Computed values

With r2SCAN+rVV10, we obtain for melt-quenched amorphous germanium-antimony-selenium (31 at.% Ge, 16 at.% Sb and 53 at.% Se) (remark: a learned potential made the glass; this method failed its lab check; its conductivities tend to be low) a vibrational thermal conductivity at 600 K in the Allen–Feldman model of 0.184 W/mK.